{"formula": "diamond cubic Si", "sg": "Fd-3m", "case": "N on Si's site next to Zn on Si's site, charge 0, spin 1/2, about Cs symmetry, nucleus: Si with 4 Si at 2.35 to 2.36 Å, 3.84 Å from the atom with the most spin, mean of 2 alike", "xc": "PBEsol on HSE06 geometries", "N↑ − N↓ in the atom's Voronoi cell [electrons]": 0.014}
{"formula": "4H-SiC", "sg": "P63mc", "case": "P on C's site next to a vacancy of C, 4H polytype, charge 0, spin 1/2, on the hexagonal site of C and the quasi-cubic site of C, about Cs symmetry, nucleus: Si with 4 C at 1.88 to 1.90 Å, 3.11 Å from the atom with the most spin, mean of 2 alike", "xc": "HSE", "remark": "this charge is never the stable one", "N↑ − N↓ in the atom's Voronoi cell [electrons]": 0.013, "integrated s spin density inside the atomic PAW sphere [electrons]": 0.001, "integrated p spin density inside the atomic PAW sphere [electrons]": 0.005, "d-projected spin magnetization within the atom's PAW sphere [electrons]": 0.004}